Calculated properties

Task: estimate the DFT (PBEsol) result for the band of the C-H stretch of CH3 bonded to N (the lower in wavenumber of 2 such; 2 modes per cell) at the reacting site after the step N-H* + SiMe3(NMe2) → N-SiMe2(NMe2)* + CH4 on β-phase Si3N4 (0001) surface with areal densities of 6.0 NH2/nm² and 6.0 NH/nm² (cell covering 1.5 square nanometres) (remark: the product may have lower forms).
Answer: average bond length for the stretching mode 1.114 Å

Q: What does rev-vdW-DF2 give for the band of the Si-H stretch of SiH2 bonded to C and Ge (2 modes per cell) at the reacting site after the step SiH3CH3(g) → SiH2CH3* + H* (at the two atoms of one dimer (bare Ge and bare Ge)) on otherwise H-covered Si(001)-2×1 (2.4 nm² cell) (remark: the product may have lower forms)?
A: The average bond length for the stretching mode is 1.500 Å.

Task: estimate the DFT (PBEsol) result for the band of the O-H stretch of hydrogen-bonded OH bonded to Si (the higher in wavenumber of 2 such; one mode per cell) at the reacting site after the step O-H* + Hf(MeCp)2Me(OMe) → O-Hf(MeCp)2(OMe)* + CH4 on (101)-oriented alpha-cristobalite SiO2 with 4.9 Q3 Si-OH surface sites per nm² (cell covering 1.6 square nanometres) (remark: the product may have lower forms).
Answer: average bond length for the stretching mode 0.996 Å